Simulation summary

Within PET-OMat-S (machine-learned potential), the (11-20) surface of ordered W0.5Mo0.5N (No. 194) (film thickness 7.2 Å) is found to have a surface energy of 2.24 J/m2.

The (001) surface of ordered W0.5Mo0.5Si2 (No. 141) (film thickness 11.7 Å) was studied in GGA-PBEsol, where its surface energy equals 2.71 J/m2.